First-principles data

Q: What does PBEsol give for the band of the antisymmetric Hf-Cl stretch of Cl bonded to Hf (mixed with the symmetric Hf-N stretch of NH2 bonded to Hf and Si; one mode per cell) at the reacting site after the step N-H* + HfCl4 → N-HfCl3* + HCl on α-cristobalite SiO₂(101) surface with 4.9 NH₂/nm² (A_cell = 1.6 nm²) (remark: such values missed their lab check in r2SCAN+rVV10; one of several forms of this termination; the product may have lower forms; less sure, as it couples to atoms that were held)?
A: The harmonic wavenumber is 309 cm-1.

Q: What does rev-vdW-DF2 give for an ordered monolayer of the carboxylic acid C12H25NO2 (R-COOH → RCOO* + H*, R = 11-aminoundecyl, H* on a surface anion) on clean (0001) facet of α-phase Al₂O₃ (surface density 3.41 molecules per nm², 2 in each cell)?
A: The number of gauche bonds in the tails is 0 per cell, the mean number of bonds to the surface is 1.5 per molecule and the mean bond length from the molecule's O to the surface's Al is 1.84 Å.

Q: What does HSE06 ΔSCF on r2SCAN geometries give for a metal with a share of the trapped electrons at an O vacancy (charge 0) in a-In–Ga–Zn–O with cation ratio In:Ga:Zn = 10:1:1 (remark: not checked against measurements; a learned potential made the glass; some sites may ionize in a larger cell; some sites aren't minima in HSE06; some sites include a lasting rearrangement of the glass)?
A: The core-level Ga 2p binding-energy shift (relative to its element's mean in the defect-free film, mean over 7 sites where that is Ga) is -0.42 eV, the core-level Ga 2p binding-energy shift (relative to its element's mean in the defect-free film, lowest of 7 sites where that is Ga) is -0.85 eV, the core-level Ga 2p binding-energy shift (relative to its element's mean in the defect-free film, highest of 7 sites where that is Ga) is 0.16 eV and the scatter (1σ) of the core-level Ga 2p binding-energy shift (over 7 sites where that is Ga) is 0.40 eV.

Task: estimate the r2SCAN result for decohesion at a (111) layer of osmium atoms substituting for rhodium in Rh (metallic rhodium) (Fm3̄m, cubic) (4.0 Os atoms/nm² (1 per 4 primitive surface cells), charge-neutral supercell, cleaved between atomic layers 2.19 Å apart) (remark: r2SCAN probably overstates the clean faces' magnetism).
Answer: rigid separation energy (rigidly separated, far apart) 4.904 J/m²

Q: What does r2SCAN give for an O vacancy in amorphous In-Ga oxide (In:Ga = 2:1) (180-atom sample no. 2, Fermi level at the conduction band minimum, against ½O2) (remark: a learned potential made the glass; not checked against measurements; the neutral vacancy may ionise in a larger cell)?
A: The formation energy at the most stable site (charge 0) is 2.89 eV.

Task: estimate the DD-r2SCAN result for Bi on Si's site next to C on Si's site in diamond cubic Si (Fd-3m) (in its lowest form at each charge).
Answer: transition level above valence band (+1/0) 0.66 eV, pressure coefficient of the transition level's height above the valence band (+1/0) 8 meV/GPa and pressure coefficient of the transition level's depth below the conduction band (+1/0) -25 meV/GPa

Task: estimate the PBEsol (partly with r2SCAN force constants) + T-matrix and Boltzmann transport result for substitutional Pt on the Zn site in ZnInGaO₄ (IGZO) (R3m, rhombohedral) (ordered structure, charge state +2, 2 unpaired electrons, free-carrier scattering neglected, defect concentration 1 × 10²⁰ cm⁻³) (remark: the same calculation in r2SCAN missed its lab check on dopants that give free carriers; the defect's scattering is probably a little low; leaves out scattering by the defect's spin or reorientation; the real, disordered material conducts heat much less well).
Answer: mean phonon-defect scattering rate (0.5 THz) 0.22 ns⁻¹ and mean phonon-defect scattering rate (1 THz) 15 ns⁻¹

Task: estimate the r2SCAN on HSE06 geometries result for substitutional La on the Hf site in ferroelectric orthorhombic hafnium dioxide (charge +2, spin 3/2, about C1 symmetry, nucleus: La with 8 O at 2.28 to 2.95 Å, part of the defect, 4.67 Å from the atom with the most spin) (remark: a lower, rearranged state exists; the ground state is unsure; the defect's images may have set the spin's place; the electron may be partly the host's own).
Answer: net spin on the atom (in its Voronoi cell) 0.046 electrons